Calculated properties

At the DFT-PBEsol level, Cl at the Se position (Cl_Se) in La6As3TeSe2 in P-1 (sublattice concentration 1/6) shows a density of states N(E) averaged over approximately E_F ± 0.4 eV of 0.444 states/eV per atom.

At the TASK level, the (10-10) face of InSbSe2 in R-3m (12.0 Å slab) shows a theoretical smallest valence-to-conduction band gap at the same k-point of 0.611 eV.

At the DFT-PBEsol level, the (110) face of Cs2WBr6 in Fm-3m (11.2 Å slab) shows an E_vac − E_F of 4.37 eV.

At the rMS-RPBEl level, Ga at the Ge position (Ga_Ge) (site 3 of 4) in SnGe2Si4 in P1 (sublattice concentration 1/8) shows a density of states N(E) averaged over approximately E_F ± 0.4 eV of 0.082 states/eV per atom.

According to r²SCAN+D3(BJ), the (001) surface of Ti2AlO5 in Cmcm (19.3 Å film) has an E_vac − E_F of 3.17 eV.

According to HSE03, the (110) face of BaPt2Sb2 in C2/m (14.3 Å slab) has a theoretical energy gap of 0.00 eV. In experiments on bulk BaPt2Sb2 (monoclinic variant of CaBe2Ge2 type, C2/m), the band gap is 0 eV (a metal, no gap).

According to PET-OMAD-S (machine-learned potential), InGaNAs in Cm (remark: without LO-TO splitting) has an ω_max(Γ) of 510 cm-1.

According to DFT-HSE06, TaNb6MoC4 in P3m1 has a density of states N(E) averaged over approximately E_F ± 0.4 eV of 0.287 states/eV per atom.

According to DFT-HSE06, the (111) face of Hf2Ru6C in Fm-3m (9.1 Å slab) (remark: doubtful: it includes the strain energy of another functional's geometry) has an E_surf of 2.79 J/m2.

According to DFT-r2SCAN, the (101) face of EuRu2As2 in I4/mmm (11.6 Å slab) has an E_vac − E_F of 4.60 eV.

According to DFT (LDA), the (010) face of InBiS2 in P21/m (11.1 Å slab) has an ionization potential of 5.25 eV.

According to HSE03, the (100) face of RbBa2TaO5 in Immm (4.0 Å slab) has a theoretical energy gap of 3.11 eV.

According to DFT-PBEsol, neutral interstitial Cr (Cr_i) in CrVP2O8F2 in P-1 (28 atoms per supercell, pure elements as reference) has an E_form of -1.54 eV.

According to optB88-vdW, Ti at the Zr position (Ti_Zr) in ZrPd3Ge2 in Pmc21 (sublattice concentration 1/4) has a density of states N(E) averaged over approximately E_F ± 0.4 eV of 0.595 states/eV per atom.

At the r²SCAN+SOC level, LiCuAg3Zn4 in Imm2 shows a density of states N(E) averaged over approximately E_F ± 0.4 eV of 0.256 states/eV per atom and an alloy formation enthalpy from the I4/mmm parent compounds LiAg4Zn4 and LiCu4Zn4 of 19.38 meV atom⁻¹.

At the DFT-r2SCAN level, ordered ZrSe0.25S0.75 in I4mm shows a ΔE_f of -1.59 eV per atom.